DFT results

Q: What does r²SCAN molecular dynamics give for a recoiling P atom in InP [F-43m] (bonded to 4 In, 144-atom cell at 0 K, kicked about 3° off [100], 52° from pointing at a bonded neighbour, on a line that passes 1.9 Å from the In atom 4.5 Å ahead, one trajectory after a recoil of 10.9 eV)?
A: The potential energy relative to the perfect crystal at 437.37 fs is 7.88 eV and the potential energy relative to the perfect crystal at 651.29 fs is 7.90 eV.

Task: estimate the HSE06 on r²SCAN geometries result for a lattice N atom given an initial recoil energy in hexagonal GaN [P6_3mc, No. 186] (wurtzite phase, primary knock-on atom with 4 Ga nearest neighbors, 192-atom simulation cell, T = 0 K, initial velocity along [0.19 0.81 -1 0.17], 14° from the vector to a nearest neighbor, aimed 0.5 Å wide of the Ga atom 1.9 Å ahead, one 20.6 eV recoil event) (remark: not checked against measurements).
Answer: trajectory's peak potential energy above that of the defect-free crystal 17.51 eV

Task: estimate the r2SCAN result for a recoiling Ga atom in GaP [F-43m] (bonded to 4 P, 144-atom cell at 0 K, kicked along [-1 0.15 0.55], 46° from pointing at a bonded neighbour, on a line that passes 1.1 Å from the P atom 4.4 Å ahead, one trajectory after a recoil of 27.1 eV) (remark: not checked against measurements).
Answer: trajectory's peak potential energy above that of the defect-free crystal 19.36 eV

Task: estimate the r²SCAN molecular dynamics result for a lattice Ga atom given an initial recoil energy in ordered In0.5Ga0.5As (CuAu-ordered zinc blende, PKA bonded to 4 As, 144-atom supercell, 0 K, recoil ≈3° off [-1-1-1], 68° from the nearest bond direction, impact parameter 2.2 Å to the In atom 3.5 Å ahead, single trajectory at E_PKA = 7.57 eV).
Answer: potential energy relative to the perfect crystal at 58 fs 4.20 eV, potential energy relative to the perfect crystal at 91.42 fs 5.51 eV, potential energy relative to the perfect crystal at 135.01 fs 5.53 eV, potential energy relative to the perfect crystal at 195.01 fs 6.24 eV, potential energy relative to the perfect crystal at 292.51 fs 6.15 eV and potential energy relative to the perfect crystal at 435.01 fs 6.14 eV

Task: estimate the r²SCAN molecular dynamics result for a recoiling O atom in HfO2 (monoclinic baddeleyite structure, axes a < b < c, β = 99°, bonded to 4 Hf, 192-atom cell at 0 K, kicked along [1 0.58 -0.25], 31° from pointing at a bonded neighbour, on a line that passes 1.0 Å from the O atom 2.8 Å ahead, one trajectory after a recoil of 35.7 eV).
Answer: potential energy relative to the perfect crystal at 313.05 fs 16.42 eV and potential energy relative to the perfect crystal at 470.54 fs 12.73 eV

Q: What does RPBE on r²SCAN geometries give for a lattice As atom given an initial recoil energy in cubic AlAs [F-43m, No. 216] (PKA coordinated by 4 Al, 144-atom supercell, 0 K, recoil about 3° off [110] and 33° from the direction to a bonded neighbor, impact parameter 0.2 Å with the As atom 4.0 Å ahead, single trajectory, PKA energy 32.6 eV) (remark: not checked against measurements)?
A: The trajectory's peak potential energy above that of the defect-free crystal is 22.34 eV.

Task: estimate the r2SCAN result for a lattice Se atom given an initial recoil energy in WSe2 (2H polytype, 3-fold W-coordinated, 150-atom supercell at 0 K, r2SCAN+rVV10 lattice constants, recoil ~3° off a bond axis, pointing away from that neighbour, 98° from the nearest bond direction, 133° from the c axis, impact parameter 2.3 Å to the Se atom 3.0 Å ahead, single trajectory at a 10.9 eV recoil) (remark: not checked against measurements).
Answer: trajectory's peak potential energy above that of the defect-free crystal 9.54 eV

Q: What does r2SCAN give for a lattice S atom given an initial recoil energy in WS2 (2H, 3-fold W-coordinated PKA, 150 atoms, T = 0 K, r2SCAN+rVV10 lattice constants, PKA direction [-0.11 -0.89 1 -0.55] at 104° to a bond, impact parameter 1.1 Å on the S atom 4.7 Å ahead, one run, E_PKA = 15.7 eV) (remark: not checked against measurements)?
A: The trajectory's peak potential energy above that of the defect-free crystal is 12.46 eV.